an O vacancy near the interface of orthorhombic HfO2(100) on amorphous SiO2, 3.0 Å into the orthorhombic HfO2 from interface 1, total charge 0, reaction: among the atoms of the O vacancy + H2, a step that breaks Hf-H and forms Hf-H and Hf-H | HISS (remark: one path at one site in one model; a more direct path may be much lower; a doubtful saddle; no saddle lies above both ends; not checked against measurements) | transition-state energy relative to the isolated neutral site and gas-phase H$_2$: -0.47 eV